DFT results

r²SCAN run on lithium aluminum molybdate (P-1) finished: electron effective mass m_n* (density of states) = 10 m_0, effective density of states in the conduction band at room temperature = 8e+20 cm⁻³, energy distance from the lowest conduction band to the next = 0.00 eV, effective hole mass = 12 m_0, hole DOS mass m_dh = 14 m_0, valence-band effective DOS at room temperature = 1.4e+21 cm⁻³
r2SCAN+rVV10 run on K3Ta2S11 (C2/c) finished: electron effective mass m_n* (density of states) = 5.8 m_0, effective density of states in the conduction band at room temperature = 3.5e+20 cm⁻³, energy distance from the lowest conduction band to the next = 0.00 eV, effective hole mass = 23 m_0, hole DOS mass m_dh = 8.6 m_0, valence-band effective DOS at room temperature = 6.3e+20 cm⁻³
r2SCAN+rVV10 run on Rb2Tl2HgBr6 (C2/m) finished: electron effective mass m_n* (density of states) = 3.4 m_0, effective density of states in the conduction band at room temperature = 1.6e+20 cm⁻³, energy distance from the lowest conduction band to the next = 1.62 eV, effective hole mass = 1.1 m_0, hole DOS mass m_dh = 1.8 m_0, valence-band effective DOS at room temperature = 6.1e+19 cm⁻³
r²SCAN run on KNa2AsO4 (I-42m) finished: electron effective mass m_n* (density of states) = 0.46 m_0, effective density of states in the conduction band at room temperature = 7.9e+18 cm⁻³, energy distance from the lowest conduction band to the next = 3.81 eV, effective hole mass = 7.9 m_0, hole DOS mass m_dh = 17 m_0, valence-band effective DOS at room temperature = 1.7e+21 cm⁻³
r²SCAN run on BaLaBiO4 (Imma) finished: electron effective mass m_n* (density of states) = 1.7 m_0, effective density of states in the conduction band at room temperature = 5.4e+19 cm⁻³, energy distance from the lowest conduction band to the next = 0.98 eV, effective hole mass = 1.3 m_0, hole DOS mass m_dh = 2.4 m_0, valence-band effective DOS at room temperature = 9.2e+19 cm⁻³
r²SCAN run on Y2NCl3 (Pbcn) finished: electron effective mass m_n* (density of states) = 1.3 m_0, effective density of states in the conduction band at room temperature = 3.9e+19 cm⁻³, energy distance from the lowest conduction band to the next = 0.13 eV, effective hole mass = 3.0 m_0, hole DOS mass m_dh = 6.7 m_0, valence-band effective DOS at room temperature = 4.4e+20 cm⁻³
r2SCAN+U run on Sr4MnTiO8 (Cmmm) finished: electron effective mass m_n* (density of states) = 1.9 m_0, effective density of states in the conduction band at room temperature = 6.5e+19 cm⁻³, CB1–CB2 separation within the CBM spin channel = 0.43 eV, effective hole mass = 2.0 m_0, hole DOS mass m_dh = 4.1 m_0, valence-band effective DOS at room temperature = 2.1e+20 cm⁻³
r²SCAN run on La4Hf3O12 (P-1) finished: electron effective mass m_n* (density of states) = 1.2 m_0, effective density of states in the conduction band at room temperature = 3.4e+19 cm⁻³, energy distance from the lowest conduction band to the next = 0.22 eV, effective hole mass = 4.9 m_0, hole DOS mass m_dh = 8.3 m_0, valence-band effective DOS at room temperature = 6e+20 cm⁻³
r²SCAN run on Rb3CoO2 (Pnma) finished: electron effective mass m_n* (density of states) = 3.3 m_0, effective density of states in the conduction band at room temperature = 1.5e+20 cm⁻³, CB1–CB2 separation within the CBM spin channel = 0.00 eV, hole DOS mass m_dh = 31 m_0, valence-band effective DOS at room temperature = 4.3e+21 cm⁻³, ΔE to next VB (same spin) = 0.00 eV
r²SCAN run on Sr15Pd5O24 (R32) finished: electron effective mass m_n* (density of states) = 19 m_0, effective density of states in the conduction band at room temperature = 2.1e+21 cm⁻³, CB1–CB2 separation within the CBM spin channel = 0.00 eV, hole DOS mass m_dh = 19 m_0, valence-band effective DOS at room temperature = 2.1e+21 cm⁻³, ΔE to next VB (same spin) = 0.00 eV
r2SCAN+rVV10 run on C13H16ClNOS (P-1) finished: electron effective mass m_n* (density of states) = 10 m_0, effective density of states in the conduction band at room temperature = 8.4e+20 cm⁻³, energy distance from the lowest conduction band to the next = 0.00 eV, effective hole mass = 7.3 m_0, hole DOS mass m_dh = 11 m_0, valence-band effective DOS at room temperature = 9e+20 cm⁻³
r2SCAN+rVV10 run on PbInBr2Cl (Cmcm) finished: electron effective mass m_n* (density of states) = 0.85 m_0, effective density of states in the conduction band at room temperature = 2e+19 cm⁻³, energy distance from the lowest conduction band to the next = 0.02 eV, effective hole mass = 1.1 m_0, hole DOS mass m_dh = 1.8 m_0, valence-band effective DOS at room temperature = 6.3e+19 cm⁻³